DFT results

Compound	Space group	Case	Method	Remark	Result
4H-SiC	P6$_{3}$mc	Au-for-Si substitution, on the hexagonal site of Si, net spin 3 μB at charge 0 and 2 μB at charge -1	DD-r2SCAN	such values missed their lab check	vertical transition energy for radiative electron capture, initial charge state 0 1.51 eV; vertical absorption energy for exciting an electron from the defect at charge -1 to the conduction band 2.05 eV; vertical emission energy for radiative capture of a hole by the defect in charge state -1 1.46 eV; vertical valence-band-to-defect transition energy, initial charge 0 1.99 eV
the gas-phase dissociative ionization e⁻ + ZnHF → ZnH + F⁺ + 2 e⁻	-	-	PBE0-D3(BJ)//ωB97X-D3(BJ)	not checked against measurements	minimum energy thermochemically required for the reaction at 0 K 22.73 eV
amorphous Si2N2O with 1.7 NH2, 3.4 OH and 3.4 NH per nm²	-	reaction O-H* + AsH3 → O-AsH2* + H2, 1.18 nm² cell	r2SCAN+rVV10	this method missed its lab check on barriers; its edge-sharing tetrahedra may be unusually reactive; one patch of a glass that a learned potential made; the slab has a lower form	activation barrier relative to the adsorbed state 2.45 eV; ΔE‡ relative to the separated reactants 2.13 eV
Cl substituting for Si at the (131) twin boundary in C54 TiSi$_{2}$	-	1.37 solute atoms per nm², with a the shortest axis and c the longest	LAK + Landauer transport	the same calculation in r2SCAN missed its lab check on pure metals' clean boundaries; may not be converged	change in specific resistance relative to the clean grain boundary 0.020 fΩ m²; ASR (area-specific resistance) 1.93 fΩ m²; mean electron reflectivity 54.8 %; Landauer conductance per unit area 0.2839 ×10¹⁵ S/m²
one Na atom on a free-standing trigonal-prismatic (1H) WS$_{2}$ monolayer lacking one S atom in the upper face and the S atom directly beneath it	-	-	rev-vdW-DF2 on r2SCAN+rVV10 geometries	the same calculation in r2SCAN+rVV10 missed its lab check	E$_{bind}$ at the most favourable binding site, free-atom reference, positive when bound 1.87 eV; energy at the top of the pass-through barrier, relative to the atom far from the sheet 5.51 eV; energy at the most stable site relative to an adatom on the pristine sheet -1.11 eV; E$_{TS}$ for penetration vs. adatom on the pristine sheet 6.26 eV
*C$_{2}$H$_{5}$ + *O → *C$_{2}$H$_{4}$ + *OH on Ru(10$\bar{1}$1)	-	-	optB88-vdW//rev-vdW-DF2	the same calculation in rev-vdW-DF2 missed its lab check; a lower path, on which other bonds change too, may exist	activation energy E$_{a}$ (reference: reactants adsorbed separately) 1.25 eV
N_O in amorphous In-Ga-Zn-O (In:Ga:Zn = 2:3:1)	-	at an O site originally bonded to Ga at 1.84 Å, Ga at 1.87 Å, In at 2.07 Å	r2SCAN	a learned potential made the glass; not checked against measurements, and a related check on crystals missed; one site in one model	reaction energy ΔE for V_O (charge 0) + ½N$_{2}$ → filled site (charge -1) with E$_{F}$ at the conduction band minimum (negative if favourable) 0.51 eV; reaction energy ΔE for V_O (charge +2) + ½N$_{2}$ → filled site (charge -1) with E$_{F}$ at the conduction band minimum (negative if favourable) -0.58 eV
an adatom of S on free-standing monolayer 1T-SnS2	-	-	HSE06	such sites, shapes and spins missed their lab check	total spin magnetization for charge state +2 0.0 μB; total spin magnetization for charge state +1 1 μB; total spin magnetization for charge state 0 0.0 μB
monoclinic ordered In$_{0.125}$Al$_{0.875}$N	Cm	Ru-for-Al substitution, an ordered alloy, on the 4b site with 4 N neighbours at a mean 1.90 Å	r2SCAN with HSE06 band edges	less sure for a partly filled d or f shell; a charge may not be stable; an unsure finite-size correction; the host's gap may be too narrow	(+3/+2) CTL above the VBM 0.29 eV; (+3/+2) CTL below the CBM 4.24 eV
adsorbed Ru cluster of size n = 6 on Mo(110)	-	lowest form found, unreacted with the surface	RPBE	the same calculation in r2SCAN+rVV10 missed its lab check	energy per atom to break the cluster up completely into isolated adatoms on the surface 0.04 eV; adatom detachment energy (one atom, final state an isolated adatom) -0.02 eV; energy per atom above the bulk-metal reference 0.17 eV; E$_{bind}$ per atom, free-atom reference (positive = stable) 5.81 eV; fragmentation energy into adsorbed clusters of 4 and 2 atoms 0.11 eV; fragmentation energy into adsorbed clusters of 3 and 3 atoms 0.10 eV
monoclinic InGaZnO$_{4}$	P2/m	Os-for-Ga substitution, Ga and Zn ordered in rows, charge +2, spin 1/2, about Cs symmetry, nucleus: Ga with 4 O at 1.87 to 1.93 Å, 3.19 Å from the atom with the most spin	PBEsol on HSE06 geometries	-	⁶⁹Ga quadrupole coupling constant 11.8 MHz; net unpaired spin inside the atomic Voronoi polyhedron -0.003 electrons
scission of surface-bound Ir(CO)$_{2}$ into surface-bound Ir(CO) and CO on Ir(111)	-	-	optB88-vdW//rev-vdW-DF2	this method puts whole depositions too far uphill	ΔE of reaction with adsorbates at infinite separation -0.03 eV